DFT results

a-Al₂O₃ (7.2 OH/nm²), reaction O-[C4H12NSi]* + MoF6 → O-MoF5* + [C4H12NSi]F at a full inhibitor layer of bis(dimethylamino)dimethylsilane (bound by SiMe2(NMe2)2 + H* → SiC4H12N* + C2H7N; 1.8 per nm²), slab cell with a surface area of 1.11 nm²; optB88-vdW//r2SCAN+rVV10 (remark: not checked against measurements; an unconfirmed saddle; one patch of a glass that a learned potential made; the slab has a lower form); E_TS relative to the separated reactants: -0.10 eV
amorphous HfSiO₄ network, reaction Hf-O + H2 → Hf-H + H-O of one molecule with one Hf-O bond, one typical bond, r = 2.06 Å, θ(Hf–O–Hf) = 111°/115° to it, nearest neighbors of attacked Hf: 6 O, of leaving O: 3 Hf; PBE0-D3(BJ) on r2SCAN+rVV10 geometries (remark: barely checked against measurements; a learned potential made the glass; other bonds change too; probably about 0.2 eV too low, to judge by coupled cluster on molecules; the search is unsure in glasses with a metal; the attacked bond doesn't fully break); transition state energy E_TS (referenced to the free gas and pristine glass): 1.54 eV; E_a (from the molecule's lowest state next to the bond): 1.59 eV
clean (001) surface of silicon with 2×1 periodicity, reaction PH3(g) → PH2* + H* (dissociative adsorption; PH2 goes to the Si atom and H to the As atom) at the two atoms of one dimer (bare Si and bare As), lateral cell area of 2.36 nm²; HSE06-D3(BJ)//r2SCAN+rVV10 (remark: r2SCAN+rVV10 missed its lab check on barriers; a higher saddle may lie on the way; its electronic state is in doubt); E_TS relative to separated reactants: 0.01 eV; reverse reaction barrier: 1.18 eV
bare Cu(111) surface, reaction RuO4 → RuO3* + O* at a full inhibitor layer of benzenethiol (bound by PhSH → C6H5S* + ½ H2; 5.4 per nm²), slab cell with a surface area of 1.48 nm²; r2SCAN+rVV10 (remark: not checked against measurements; the top may be a constrained point on the way into the layer); E_TS relative to the separated reactants: 2.60 eV; ΔE_TS, inhibited minus uninhibited surface, each at its best site: 5.41 eV
bare Ru(0001) surface, reaction RuO4 → RuO3* + O* at a full inhibitor layer of CF3COOH (bound by CF3COOH → C2O2F3* + ½ H2; 6.3 per nm²), slab cell with a surface area of 1.57 nm²; optB88-vdW//r2SCAN+rVV10 (remark: not checked against measurements; the inhibitors move aside, over an unknown barrier; the top may be a constrained point on the way into the layer); E_TS relative to the separated reactants: 2.67 eV; ΔE_TS, inhibited minus uninhibited surface, each at its best site: 7.23 eV
a-SiO₂ (4.1 OH/nm²), reaction Ru(chd)(CO)3 → Ru(chd)(CO)2* + CO (Ru(chd)(CO)3 = tricarbonyl(1,3-cyclohexadiene)ruthenium) at a full inhibitor layer of bis(dimethylamino)dimethylsilane (bound by SiMe2(NMe2)2 + H* → SiC4H12N* + C2H7N; 2.1 per nm²), slab cell with a surface area of 1.45 nm²; r2SCAN+rVV10 (remark: not checked against measurements; one patch of a glass that a learned potential made; the slab has a lower form); E_TS relative to the separated reactants: 1.48 eV; activation energy from the adsorbed state: 2.22 eV; ΔE_TS, inhibited minus uninhibited surface, each at its best site: 0.61 eV; energy change of reaction from isolated reactants to adsorbed products: 1.21 eV; overall energy change of reaction from isolated reactants to isolated products: 1.26 eV
amorphous Si₄₀O₄₀N₁₈C₁₀H₁₄ cell representing SiOCN with 11 at.% H, reaction Si-O + HF → Si-F + H-O of one molecule with one Si-O bond, at a single typical bond 1.66 Å long, where the attacked Si has 2 Si–O, 1 Si–N and 1 Si–C bonds and the leaving O has 2 O–Si bonds 120° apart; PBE0-D3(BJ) on r2SCAN+rVV10 geometries (remark: barely checked against measurements; the glass is a bond-switching model; probably about 0.2 eV too low, to judge by coupled cluster on molecules; the attacked bond doesn't fully break); transition state energy E_TS (referenced to the free gas and pristine glass): 1.38 eV; E_a (from the molecule's lowest state next to the bond): 1.80 eV
amorphous HfO2 with 6.7 OH per nm², reaction O-H* + Hf(NMe2)4 → O-Hf(NMe2)3* + HNMe2 (Hf(NMe2)4 = tetrakis(dimethylamido)hafnium) at a full inhibitor layer of ethanethiol (bound by EtSH + OH* → C2H5S* + H2O; 3.3 per nm²), less one molecule per cell,, 1.19 nm² cell; rev-vdW-DF2//r2SCAN+rVV10 (remark: not checked against measurements; an unconfirmed saddle; one patch of a glass that a learned potential made); E_TS relative to the separated reactants: -1.19 eV; ΔE_TS, inhibited minus uninhibited surface, each at its best site: 0.48 eV